crystal	symmetry	case	theory	result
TiAs	P-6m2	-2% equibiaxial strain in (0001)	HSE06 hybrid DFT	near-Fermi-level density of states (DOS, window half-width ≈ 0.2 eV) 0.203 states/eV per atom; spin polarization near EF 13.06 %; highest spin moment of any atom 0.691 μB; strain energy Es 9.013 meV/atom; average in-plane stress (tensile positive) -4.379 GPa
GaAlAs2	R-3m	-	PET-MAD-S 1.6 (machine-learned potential)	mean atomic volume 18.6 A^3/atom